compound, symmetry, theory, theoretical energy gap [eV]
LiPbAlP₂, "Pmmm, no. 47", PBEsol, 0.0